DFT results

BaRu4Sb12 in Im-3, no. 204, substitutional Pt impurity at the Ru site (Pt(Ru)), 1 in every 8 substituted by HSE → density of states within about 0.4 eV of the Fermi level 0.304 states/eV per atom
Sc4BiAsSe2 in P2/m, no. 10, neutral vacancy on the Sc sublattice (V(Sc)) (next to 1 As, 2 Bi and 3 Se), 32-atom host supercell by GGA-PBEsol → density of states within about 0.4 eV of the Fermi level 0.392 states/eV per atom
Ta2Ru3Co3 in P4mm, no. 99 by r²SCAN → density of states within about 0.4 eV of the Fermi level 1.028 states/eV per atom
Ag6ZnGa5 in C2/m, no. 12, neutral Ga-on-Ag antisite defect (Ga(Ag)) (site 2 of 2), 36-atom host supercell by GGA-PBEsol → density of states within about 0.4 eV of the Fermi level 0.333 states/eV per atom